Simulation summary

compound & case & method & remark & result \\
\hline
amorphous mixed oxide of indium, gallium and zinc in the atomic proportions 3:1:1 & 42 In atoms, defect-free quenched configuration #4 & DFT (r2SCAN) & not checked against measurements; a learned potential made the glass & initial-state ΔBE(In 1s), avg. of the 20 atoms bonded to 5 O vs. avg. of all In 0.10 eV; initial-state ΔBE(In 1s), avg. of the 22 atoms bonded to 6 O vs. avg. of all In -0.09 eV \\
4H-SiC & interstitial B atom (Bᵢ), 4H polytype, charge 0, spin 1/2, about Cs symmetry, nucleus: C with 4 Si at 1.88 to 1.91 Å, 2.99 Å from the atom with the most spin & r²SCAN on HSE06 geometries & this charge is never the stable one & atomic spin population (Voronoi partitioning) 0.009 electrons \\
Ge(110) slab with H atoms on the remaining surface sites & band of the Si-C stretch of CH3 bonded to Si (mixed with the wag of SiH2 bonded to C and Ge; one mode per cell) at the reacting site after the step SiH3CH3(g) → SiH2CH3* + H* (at two bonded surface atoms (bare Ge and bare Ge)), 1.4 nm² supercell & DFT-PBEsol & the product may have lower forms & average bond length for the stretching mode 1.877 angstrom \\
a Ge dangling bond (backed by two O and one Ge) near the interface of GeO2 on Ge(001) (model 2) & 1.1 Å into the amorphous GeO2 from interface 1, total charge +1, reaction: Ge-H + H on an anion → bare Ge + H2 & hybrid DFT (HSE06) & one path at one site in one model; the bonds that change differ from those named; not checked against measurements & initial-state energy relative to the isolated neutral dangling bond, gas-phase H₂ and a hole at the Ge valence-band maximum -1.52 eV; energy of the activated complex (ref. neutral DB alone, H₂(g) and one hole at the Ge VB edge) 0.01 eV; FS energy vs. bare neutral DB, H₂(g) and a hole at the Ge VB edge -0.56 eV \\